DFT results

* TiNb2N3 (I4/mmm, #139): PBE (remark: without LO-TO splitting) highest Γ-point phonon frequency 562 cm^-1
* CdS (P63mc, #186): PBEsol+D3(BJ) (remark: doubtful: it includes the strain energy of another functional's geometry) formation energy per atom -0.64 eV per atom; vs measured: CdS (greenockite, P63mc): formation enthalpy = -161.9 kJ/mol (298.15 K)
* YLuTa2O8 (P2, #3), under biaxial strain of +2.4% in the (010) plane: PBEsol volume 12.2 Å³ per atom
* Ga4SeS3 (Pm, #6): GW (G0W0@PBE) computed smallest direct gap 2.872 eV
* CaZrNi4Ge4 (C2/m, #12), under biaxial strain of +1% in the (100) plane: PBEsol computed bandgap 0.00 eV
* Ga5AlSb6 (Pm, #6): PBEsol crystallographic density Dx 5.333 g/cm³, average nearest-neighbour interatomic distance 2.648 Å, cell parameter a 7.493 Å, b-axis lattice constant 4.336 Å, c 10.60 Å, lattice angle β of the conventional cell 90.09 deg
* PbVGe2O7 (Ama2): PBE+U volume 14.7 Å³ per atom
* Cu2CdTiS4 (I-42m, #121), under biaxial strain of -1.5% in the (110) plane: PBEsol volume 19.2 Å³ per atom
* Yb3SnO (Pm-3m, #221), fixed Sr3SnO cell: PBEsol incompressibility 16 GPa
* TiYAl2O6 (P4/mmm, #123), at a pressure of 20 GPa: MACE-MPA-0 (machine-learned potential) volume 9.2 Å³ per atom
* PbSrHf2O6 (P4/mmm): revPBE (remark: doubtful) directionally averaged hole effective mass (harmonic mean) 1.520 m₀
* Ge5Si11 (Pm, #6): r²SCAN directionally averaged hole effective mass (harmonic mean) 0.174 m₀
* Mg2SSe (P3m1, #156), at a pressure of 2 GPa: PBE volume 24.0 Å³ per atom
* TiTa (Cmmm, #65): revTPSS DOS within ~0.2 eV of EF 1.633 states/eV per atom, average Fermi velocity 3.808 10⁵ m/s
* In5P3As2 (Cm, #8), -1.5% [001] uniaxial strain: r²SCAN maximum first-shell As–neighbour separation r_max 2.630 Å, mean strain normal to the load axis 0.350 %
* Zr2AgCuSi4 (P-4m2), -0.5% uniaxial strain along [110]: PBEsol cell parameter a 3.708 Å, c 9.188 Å, crystallographic density Dx 6.128 g/cm³, average nearest-neighbour interatomic distance 2.603 Å, shortest Si–neighbor distance in the first coordination shell 2.537 Å, maximum first-shell Si–neighbour separation r_max 2.801 Å